According to DFT-HSE06, Ag₂CdGeSe₃Te [Cm, #8] has an a of 8.580 Å, a lattice parameter b of 8.426 Å, a unit-cell parameter c of 7.494 Å, a theoretical density of 5.672 g/cm³, a nearest-neighbor distance averaged over all atoms of 2.515 Å and an average distance between Ag and its 4 nearest neighbours of 2.688 Å.

At the DFT-HSE06 level, a TaRu(100) slab [Cmmm, #65] (12.2 Å film) shows a workfunction of 3.84 eV.

According to MACE-MPA-0 (machine-learned potential), vanadium replacing titanium in L21 TiCu₂Al (1 in 8) has a substitutional energy of 1.15 eV.

According to DFT-HSE06, a V_C[0] center in high-pressure hexagonal dilithium carbonate (36-atom cell, from the pure elements) has a defect formation energy of 6.48 eV.

At the OFR2 level, a Co_Au center (6-fold site) in ordered AuBr₀.₅I₀.₅ [Cmme, #67] (1 in 16) (remark: doubtful: it includes the strain energy of another functional's geometry) shows a substitutional energy of 0.90 eV.

According to DFT-r2SCAN, Pt substituting for Ir in TaIrNiZn [I-4m2] (1 in 8) has a substitutional energy of 0.20 eV.

According to DFT-PBEsol, SrZn₂In [R3m, #160] has a lowest ω_opt(Γ) (< 0 if imaginary) of 69.71 cm⁻¹.

At the DFT-r2SCAN level, a Co_Zn[0] center in ScCoZn [P31m, #157] (27-atom cell, from the pure elements) (remark: doubtful) shows a defect formation energy of -0.41 eV.

According to DFT-HSE06, KAgC2 [P42/mmc] has an a of 5.253 Å, a unit-cell parameter c of 7.611 Å, a theoretical density of 2.704 g/cm³, a nearest-neighbor distance averaged over all atoms of 1.946 Å and an average distance between Ag and its 2 nearest neighbours of 2.008 Å.

According to revTPSS, an Ag_Mg center in MgNi₄Sb [F4̄3m, #216] (1 in 4) has a DOS within ~0.4 eV of EF of 1.009 states/eV per atom.

At the rVV10 level, an Al_Se[0] center in AlSeAt [C2/m, #12] (36-atom cell) shows an average outward movement of the atoms coordinating the defect site of -0.023 Å and a maximum host-atom displacement of 0.294 Å.

According to DFT-PBEsol, Ag3Rh3Co6Al4 [Cm] has an average distance between Rh and its 13 nearest neighbours of 2.701 Å and an average distance between Ag and its 13 nearest neighbours of 2.718 Å.